Calculated properties

rutile MgF<sub>2</sub> in P4<sub>2</sub>/mnm / r²SCAN / total magnetic moment per atom 0.00 Bohr magnetons per atom